{"compound": "Si3CGe2", "space_group": "P3m1", "method": "PBEsol", "electronic density of states near the Fermi level (within about 0.4 eV) [states/eV per atom]": 0.142}
{"compound": "D022 NbGa3", "system": "substitutional Mo on the Nb site, 20% Mo", "method": "PBEsol", "electronic density of states near the Fermi level (within about 0.4 eV) [states/eV per atom]": 0.255}
{"compound": "TiNb2CN2", "space_group": "I4mm", "system": "neutral Ti vacancy defect, 30-atom cell", "method": "PBE", "electronic density of states near the Fermi level (within about 0.4 eV) [states/eV per atom]": 0.389}
{"compound": "Zr3WMo2N6", "space_group": "R3", "system": "substitutional Hf on the Zr site (site 2 of 3), 16.7% Hf", "method": "RPBE", "electronic density of states near the Fermi level (within about 0.4 eV) [states/eV per atom]": 0.260}
{"compound": "HfZrCoNi3Si4", "space_group": "P2", "method": "r2SCAN+rVV10", "electronic density of states near the Fermi level (within about 0.4 eV) [states/eV per atom]": 0.448, "spin polarization P close to the Fermi level [%]": -0.24, "largest atomic spin magnetic moment [μ_B]": 1.010}
{"compound": "bcc V", "method": "PBEsol", "electronic density of states near the Fermi level (within about 0.4 eV) [states/eV per atom]": 1.583}
{"compound": "rock-salt CrC", "method": "r²SCAN", "electronic density of states near the Fermi level (within about 0.4 eV) [states/eV per atom]": 0.426, "spin polarization P close to the Fermi level [%]": 65.69, "largest atomic spin magnetic moment [μ_B]": 2.185}
{"compound": "ordered W0.25Mo0.75N", "space_group": "P-3m1", "system": "substitutional C on the N site (next to 6 Mo), 1 in 16", "method": "PBEsol", "electronic density of states near the Fermi level (within about 0.4 eV) [states/eV per atom]": 0.375}
{"compound": "Co3NiFe4", "space_group": "Im-3m", "system": "neutral Fe antisite on the Ni site, 32-atom cell", "method": "r²SCAN", "electronic density of states near the Fermi level (within about 0.4 eV) [states/eV per atom]": 0.540, "spin polarization P close to the Fermi level [%]": -52.42, "total spin moment per cell [μ_B]": 74.87, "largest atomic spin magnetic moment [μ_B]": 3.099}
{"compound": "ThAsTe", "space_group": "P4/nmm", "method": "PBEsol", "electronic density of states near the Fermi level (within about 0.4 eV) [states/eV per atom]": 0.310, "isotropic shear modulus μ (Hill approximation) [GPa]": 40.93, "Hill-averaged Young's modulus [GPa]": 105.8, "single-crystal elastic constant C11 [GPa]": 128.3, "single-crystal elastic constant C12 [GPa]": 66.14, "single-crystal elastic constant C13 [GPa]": 62.01}
{"compound": "hcp Ti", "system": "neutral C interstitial, 36-atom cell", "method": "LDA", "electronic density of states near the Fermi level (within about 0.4 eV) [states/eV per atom]": 1.213}
{"compound": "Co4NiSi10", "space_group": "C2/m", "system": "substitutional Ge on the Si site (site 4 of 5), 1 in 30", "method": "LDA", "electronic density of states near the Fermi level (within about 0.4 eV) [states/eV per atom]": 0.293}